Si dangling bond (backed by three O) with added Cl near the interface of nitrided SiO2 on Si(001), 5.9 Å into the a-SiO2 from interface 1 by HSE06 hybrid DFT (remark: one site in one model; shallow levels aren't counted; a lower structure may be missing) -> stable charge state throughout the Si band gap 0.00 e